Calculated properties

* amorphous ternary oxide containing indium and zinc in a mole ratio of 2 to 1, O atom (bonded to 3 In; 3.72 Å from the defect) at two interstitial H from a split H2 (charge 0; as one H on metal and a hydroxyl; the metals nearest to either H are Zn at 1.6 Å, Zn at 2.4 Å, In at 2.5 Å, Zn at 2.6 Å and In at 2.7 Å): DFT (r2SCAN) (remark: such values missed their lab check; a learned potential made the glass) NQCC C_Q for ¹⁷O 5.64 MHz, electric-field-gradient (EFG) asymmetry η 0.21
* baddeleyite-type hafnium oxide, Nb_Hf–N_O pair, charge -1, spin 1/2, on the O site with 4 Hf at a mean 2.20 Å, about C1 symmetry, nucleus: Nb with 6 O at 2.05 to 2.26 Å and 1 N at 2.12 Å, part of the defect and with the most spin: DD-PBE0 on HSE06 geometries (remark: transition-metal guests' couplings missed their lab check; much of the isotropic part may be the PAW potential's error; the PAW potential put a test molecule's isotropic part far off; the orbital term is left out, and may be large) isotropic hyperfine parameter a(⁹³Nb) -249 MHz